DFT results

NbAg2 [Immm] (on the lattice of NbPt2) was studied in revTPSS, where its DOS near EF (about ±0.2 eV) equals 0.697 states/eV per atom and its mean Fermi velocity ⟨vF⟩ equals 3.762 10⁵ m/s.
Ta2VS6 [P-31m] was studied in rev-vdW-DF2, where its DOS near EF (about ±0.2 eV) equals 0.512 states/eV per atom, its electron spin polarization in an energy window around EF equals 25.63 % and its highest spin moment of any atom equals 1.123 μ_B.
Nb5Cr [Cmmm] (+1% biaxial strain in the (001) plane) was studied in DFT-r2SCAN, where its DOS near EF (about ±0.2 eV) equals 1.220 states/eV per atom, its strain energy Es equals 2.491 meV atom⁻¹ and its mean in-plane normal stress in the tension-positive convention equals 2.436 GPa.
Within r2SCAN+SOC, TaIrNi2 [P4/mmm] is found to have a DOS near EF (about ±0.2 eV) of 0.360 states/eV per atom.